First-principles data

With DFT (r2SCAN), we obtain for Sr₂Pd₃PtAs₄ [No. 115] an energy width ΔE of the hyperbolic window of 0.00 eV and an average interband ε₂ between 800 and 2500 nm of 37.